* (110) surface of niobium carrying 0.8 F per nm² on the terrace, etch step *NbF3 + *F → NbF4(g) (the Nb is an adatom, and takes F from the terrace), 1.23 nm² cell: r2SCAN+rVV10 QTAIM charge of the reacting Nb atom in the transition state 1.27 e